| Formula | Space group | Case | Theory | Relaxed interlayer distance between layers 1 and 2 from the top [Å] | Relaxed interlayer distance between layers 2 and 3 from the top [Å] | Relaxed interlayer distance between layers 3 and 4 from the top [Å] |
|---|---|---|---|---|---|---|
| osmium (Os) | P6₃/mmc, hexagonal | freestanding 1.08-nm-thick (0001)-oriented thin film, slab of 5 atomic layers, ordered Cl adlayer (7.7 atoms/nm²) on the top surface | DFT (r2SCAN) | 2.053 | 2.193 | 2.184 |